Simulation summary

With r²SCAN, we obtain for B2MnMo4Si (I4/mcm, No. 140) (elements: metals) an energy of the cheapest swap of two unlike atoms of 0.60 eV. Calculations on AgIn3P2Se2(001) surface (P-4m2, No. 115) with HSE06, as a correction to r²SCAN+rVV10 yield an ionisation energy by HSE06 at the most stable face of 5.50 eV and an electron affinity by HSE06 of 4.43 eV. Calculations on Mg3Mo7O24 (P21) with r²SCAN+U yield a formation energy of -2.1 eV/atom. Calculations on Ba2LuZrHO5 (Cm) with r²SCAN yield a formation energy of -3.1 eV/atom. With r²SCAN, we obtain for CoH3Zr (Cmcm, No. 63) a net magnetic moment of 0.0 μB/atom. With r²SCAN+rVV10, we obtain for Sb2Sr4Te(112) surface (I-42d, No. 122) (remark: may be polar) a surface energy of 0.7 J/m2. Calculations on AsGaO8Si2 (P32, No. 145) with r²SCAN+rVV10 yield a formation energy of -2.3 eV/atom. With r²SCAN, we obtain for AsSTh (P4/nmm, No. 129) a bulk modulus of 103 GPa.